compound & symmetry & case & theory & remark & result \\
\hline
amorphous 3:1:2 indium-gallium-zinc oxide & - & O atom (bonded to 1 Ga and 2 Zn; 3.87 Å from the defect) at interstitial H (charge -1; as a hydroxyl; nearest metals Ga at 2.3 Å, Zn at 2.5 Å, In at 2.6 Å, In at 2.8 Å and Zn at 2.8 Å) & DFT (r2SCAN) & not checked against measurements; a learned potential made the glass; it may ionize in a larger cell; metals trap two of the electrons, and in HSE06 such forms are almost never as stable as charge +1; without the cell's charged background, about 0.2 eV higher per unit of positive charge; with the core hole its sign may differ & initial-state ΔBE(O 1s) vs. the O mean in the defect-free film 0.20 eV; defect-induced initial-state shift in the O 1s binding energy of the same atom 0.10 eV \\
Ti5Si3 & P63/mcm & F trapped at a vacancy of Ti, the lowest of the inequivalent Ti sites, F next to 5 Ti, including the vacancy's formation, F taken from F2 gas, removed Ti referred to the pure element & DFT (r2SCAN) & not checked against measurements; a site further from the vacancy may bind it more & solution energy E$_{sol}$ excluding zero-point energy -1.28 eV; solution energy E$_{sol}$ including zero-point energy -1.26 eV \\
otherwise clean GaAs(111)A with the 2×2 reconstruction & - & reaction C(CH3)3* → H* + CH2C(CH3)2(g) (β-hydride elimination; the group's β H atom goes to a surface As atom that is bonded to its site) at two bonded surface atoms (Ga-C(CH3)3 and bare As), lateral cell area of 1.66 nm² & rev-vdW-DF2//r²SCAN+rVV10 & not checked against measurements & ΔE‡ 2.10 eV; E$_a$,rev (from adsorbed products) 0.39 eV \\
hydroxylated α-cristobalite SiO$_2$(101) (single silanols, 4.9 OH/nm²) & - & band of the bend of OH bonded to Si (mixed with the Si-O stretch of OH bonded to Si; the higher in wavenumber of 2 such; 2 modes per cell) at the reacting site after the step Zn-O-H* + HfCl4 → Zn-O-HfCl3* + HCl (earlier: ZnMe2 binds at O-H and loses Me as CH4, then H2O replaces the grafted group's Me with OH, releasing CH4), A$_{cell}$ = 1.6 nm² & DFT-PBEsol & not checked against measurements; the product may have lower forms; rough, from few k-points & per-cell infrared absorption intensity summed over x and y in the surface plane 520 km/mol \\
gaseous CaMe & - & name: methylcalcium & binary-encounter-Bethe (BEB) theory on G0W0 levels//ωB97X-D3(BJ) & not checked against measurements & Maxwell-averaged electron ionisation rate coefficient ⟨σv⟩ at T$_e$ = 2 eV 3e-15 m³/s; Maxwell-averaged electron ionisation rate coefficient ⟨σv⟩ at T$_e$ = 3 eV 1.1e-14 m³/s; Maxwell-averaged electron ionisation rate coefficient ⟨σv⟩ at T$_e$ = 5 eV 3.7e-14 m³/s; Maxwell-averaged electron ionisation rate coefficient ⟨σv⟩ at T$_e$ = 10 eV 1.1e-13 m³/s \\
MoSi$_2$ & I4/mmm, tetragonal & migration of the boron interstitial & r²SCAN+rVV10 on rescaled r²SCAN geometries & not checked against measurements & [001] migration barrier ΔE$_{mig}$ without zero-point vibrational energy (ZPVE) 2.45 eV; diffusion barrier along [001] with r2SCAN zero-point correction 2.42 eV \\
Nb & - & migration of the Sn$_\text{Nb}$–Va$_\text{Nb}$ pair, path: the lowest for long-range travel & DFT-PBEsol & this method makes the host too soft in shear; a rival form or path lies close; an unconfirmed saddle; this method missed its lab check & strain derivative of the migration barrier for biaxial strain in the (110) plane (tensile positive), minimum over orientations -78 meV/%; dE_m/dε for in-plane biaxial strain, (110) plane (ε > 0 in tension, max. over orientations) 51 meV/%; (∂E$_m$/∂ε)_min over orientations, uniaxial stress along [100], tension positive -29 meV/%; maximum strain derivative of the migration barrier over orientations, uniaxial stress along [100] (tensile strain positive) 12 meV/% \\
amorphous Al2O3 on amorphous InGaZnO4 & - & Al atom (bonded to 4 O at 1.76 to 2.19 Å and 1 S at 2.16 Å; bonded to the added S; 3.1 Å into the amorphous Al2O3 from the interface) at an O vacancy with added S (charge 0; 5.3 Å into the amorphous Al2O3 from the interface) in a stack & r²SCAN ΔSCF on HSE06 geometries & atoms' shifts narrowly missed their lab check; one small model of the interface; the frozen core made Al's shifts 12% off in test molecules & Al 2p core-level shift with respect to the mean binding energy in the interior of a-Al$_2$O$_3$ without the defect -0.16 eV \\
substitutional C on the Si site near the Si(001) surface covered with Si$_4$O$_5$N$_2$ & - & interface 2, depth 1.5 Å into a-Si$_4$O$_5$N$_2$, CN(N) = 1, CN(O) = 3 & hybrid DFT (HSE06) & one site in one model & integrated spin density in charge state 0 0.00 μ_B; nearest-neighbor distance of the C atom, to O, charge state 0 1.372 Å; q$_{IAO}$(C), charge state 0 0.73 e \\
aqueous [Ce(CH$_3$O$_3$S)(H$_2$O)$_8$]²⁺ ion & - & tricapped trigonal prismatic, doublet, ligand bound by 1 sulfuryl O; ligand, in any protonation state: methanesulfonate & ωB97M-V/SMD//B3LYP-D4 with 12 explicit outer waters & - & combined IAO charge of all outer-sphere H2O molecules 0.50 e \\
N at the symmetric Σ7 [$\bar{1}$11] tilt grain boundary on the (321) plane in bcc W & - & solute coverage of one atom per 0.94 nm² & DFT (r2SCAN) & not checked against measurements & ΔE$_{seg}$,FS from interstitial bulk W, minimum-energy site on either fracture surface, negative if bound -3.52 eV \\
missing O atom near the SiO$_2$-on-4H-SiC interface on the polar faces (model 3) & - & 0.6 Å into the amorphous SiO2 from interface 2, the C face, (000-1), of 4H-SiC against SiO2, total charge 0, reaction: Si-C + H2O → Si-OH + H-C & hybrid DFT (HSE06) & one path at one site in one model; the bonds that change differ from those named; may include a change elsewhere in the stack; not checked against measurements & energy of the reaction-path starting point relative to the neutral site and H$_2$O at infinite separation -0.09 eV; apparent activation energy relative to the separated neutral site and gas-phase H$_2$O 2.95 eV; final-state energy relative to the isolated neutral site and gas-phase H$_2$O -0.17 eV \\